Calculated properties

Calculations on Rb₂AuCuSe₂ (C2/m) with PET-OMAD-S (machine-learned potential) yield a Voigt–Reuss–Hill shear modulus of 7.56 GPa, a modulus of elasticity (Hill average) of 19.69 GPa, a ν_H of 0.302, a longitudinal wave velocity of the polycrystalline aggregate of 2.338 km s⁻¹, an aggregate shear-wave velocity V_S of 1.244 km s⁻¹ and an elastic Debye temperature θ_D of 128.5 K.
Calculations on SrCa₂Al (P4mm) with PET-OMAD-S (machine-learned potential) yield a Voigt–Reuss–Hill shear modulus of 12.02 GPa, a modulus of elasticity (Hill average) of 30.32 GPa, an elastic stiffness coefficient c11 of 36.01 GPa, an elastic stiffness coefficient c12 of 12.18 GPa, an elastic stiffness coefficient c13 of 18.00 GPa and an elastic stiffness coefficient c33 of 23.54 GPa.
Calculations on VGeO₄ (I4̄) with PET-OMat-S (machine-learned potential) yield a Voigt–Reuss–Hill shear modulus of 9.29 GPa, a modulus of elasticity (Hill average) of 23.51 GPa, an elastic stiffness coefficient c11 of 35.73 GPa, an elastic stiffness coefficient c12 of -2.43 GPa, an elastic stiffness coefficient c13 of 14.39 GPa and an elastic stiffness coefficient c33 of 28.81 GPa.
With PET-OMAD-S (machine-learned potential), we obtain for LiHfPtAl (F4̄3m) a Voigt–Reuss–Hill shear modulus of 70.16 GPa, a modulus of elasticity (Hill average) of 180.8 GPa, an elastic stiffness coefficient c11 of 199.4 GPa, an elastic stiffness coefficient c12 of 113.6 GPa, an elastic stiffness coefficient c44 of 97.53 GPa and a ν_H of 0.288.